Calculated properties

We ran LDA (charged gate) on H|Si1Ge1|Cl at −2.8% strain with 12×10¹² electrons per cm² and found that its electric-field-induced change in Eg is -68 meV and its capacitive equivalent thickness is 1.63 nm.